PBEsol run on BiSbTe3, sheet finished: average two-dimensional elastic modulus E2D = 55.02 N/m
RPBE run on ferroelectric LiTaO3 in R3c, (11-20) surface, 5.1 Å film finished: electron affinity (EA) = 2.2 eV